Pd2PtB2 in C2 | LDA (remark: doubtful: it includes the strain energy of another functional's geometry) | energy of mixing from Pt3B2 and Pd3B2 in the R-3c structure: -14.80 meV/atom